Computed values

crystal; symmetry; system; theory; remark; result
diamond cubic Si; Fd-3m; Ge on Si's site next to Te on Si's site, charge +1, spin 1/2, about C3v symmetry, nucleus: Si with 4 Si at 2.35 to 2.36 Å, 5.73 Å from the atom with the most spin, mean of 3 alike; DD-PBE0 on HSE06 geometries; "probably depends on the cell's size; sensitive to the k-mesh"; net unpaired spin inside the atomic Voronoi polyhedron 0.005 electrons
4H-CSi; P63mc; Si-site Ta (Ta(Si)), 4H polytype, charge -1, spin 1, on the quasi-cubic site of Si, about C3v symmetry, nucleus: Si with 4 C at 1.83 to 1.90 Å, 3.14 Å from the atom with the most spin, mean of 6 alike; HSE06 hybrid DFT; -; "net unpaired spin inside the atomic Voronoi polyhedron 0.023 electrons; PAW-sphere s spin population of the atom 0.006 electrons; site-projected net spin of p character (PAW sphere) 0.007 electrons; d-projected spin magnetization within the atom's PAW sphere 0.001 electrons"
tetragonal HfO4Si; I41/amd; vacancy–P complex (V(Si)–P(Si)), charge 0, spin 1/2, about C1 symmetry, nucleus: Hf with 8 O at 1.94 to 2.39 Å, 4.29 Å from the atom with the most spin; r²SCAN on HSE06 geometries; -; net unpaired spin inside the atomic Voronoi polyhedron 0.003 electrons
GaN; -; Ga-site Pt (Pt(Ga)), charge -1, spin 1, about C3v symmetry, nucleus: Ga with 4 N at 1.93 to 1.95 Å, 6.38 Å from the atom with the most spin, mean of 6 alike; HSE06 hybrid DFT; -; "net unpaired spin inside the atomic Voronoi polyhedron 0.001 electrons; site-projected net spin of p character (PAW sphere) 0.001 electrons"